| Formula | Space group | Case | Theory | Result | measured |
|---|---|---|---|---|---|
| H$_6$Mg$_3$Os | Cc | - | HSE06 | theoretical least direct gap 2.92 eV | - |
| MgBr2 | Fd-3m | no spin | r2SCAN+rVV10 | formation energy -1.71 eV per atom | MgBr2 (trigonal, P-3m1): formation enthalpy = -517 kJ/mol |
| AgRb$_3$Se$_2$ | R$\bar{3}$c | - | r2SCAN | density 3.64 g/cm³; energy above competing phases -27 meV/atom; cohesive energy 2.75 eV/atom | - |
| scheelite-type sodium pertechnetate | - | - | DD-r2SCANH with spin-orbit coupling | theoretical band gap 5.83 eV | - |